Compound & Symmetry & Functional & Result & experimental value \\
\hline
Rh3In2Se2 & R-3m & linear response in r²SCAN & dimensionless e-ph coupling constant 0.51 & - \\
LiBeP & P4/nmm, tetragonal & HSE06 hybrid DFT & calculated E$_g$ 1.8 eV & - \\
K2CdSnS4 & I-4 & DD-RSH-CAM with spin-orbit coupling & calculated E$_g$ 3.8 eV & K2CdSnS4 (monoclinic): band gap = 2.2 eV \\
LaB$_6$ & Pm$\bar{3}$m, cubic & r2SCAN meta-GGA & ħω_p (r²SCAN) 5.54 eV; electrical resistivity of a square nanowire 8 nm wide at room temperature (r2SCAN) 29.8 uOhm cm; phonon contribution to the resistivity at 77 K (Ziman formula, r2SCAN meta-GGA) 0.99 uOhm cm; phonon-limited temperature coefficient of resistivity α (r2SCAN, 300 K) 0.45 % per K; Drude momentum relaxation time at room temperature calculated with r²SCAN 22.5 fs; resistivity anisotropy ρ$_{max}$/ρ$_{min}$ (r2SCAN) 1 & plasma energy = 4.3 eV (single crystal, unscreened, interband contribution separated, reflectivity) \\